Calculated properties

orthorhombic Mn$_{8}$GaGe$_{3}$ (#38); DFT (r2SCAN) (remark: doubtful: the cell and its end members may not have kept one structure); energy of mixing from Mn2Ge and Mn2Ga in the I4/mmm structure 3.824 meV/atom
Mn8Ga3Ge (Amm2); HISS (remark: doubtful: it includes the strain energy of another functional's geometry); energy of mixing from Mn2Ge and Mn2Ga in the I4/mmm structure -21.17 meV/atom